First-principles data

Task: estimate the rev-vdW-DF2 result for the reaction Al(CH2CHCH2)I* → AlI* + CH2CHCH2* on Al/Ir-terminated IrAl(110).
Answer: Al-C distance in the transition state (breaking bond) 2.98 Å, magnitude of the transition state's imaginary frequency (rigid slab) 123 cm-1, net Bader charge on the adsorbate in the transition state 0.45 e and zero-point correction to the forward barrier -0.02 eV

Q: What does rev-vdW-DF2 give for the reaction Al(CH3CH(CH2)CH3)* → Al* + CH3CH(CH2)CH3* on Al-terminated γ-TiAl(110)?
A: The Al-C distance in the transition state (breaking bond) is 2.68 Å, the magnitude of the transition state's imaginary frequency (rigid slab) is 104 cm-1, the net Bader charge on the adsorbate in the transition state is -0.90 e and the zero-point correction to the forward barrier is -0.04 eV.

Q: What does rev-vdW-DF2 give for the reaction Al(CH3)(Cp)* → Al(CH3)* + (Cp)* on Al/Ni-terminated NiAl(110) (remark: the saddle is mainly another motion than the bond's breaking)?
A: The Al-C distance in the transition state (breaking bond) is 3.07 Å, the magnitude of the transition state's imaginary frequency (rigid slab) is 40 cm-1, the net Bader charge on the adsorbate in the transition state is 0.19 e and the zero-point correction to the forward barrier is -0.02 eV.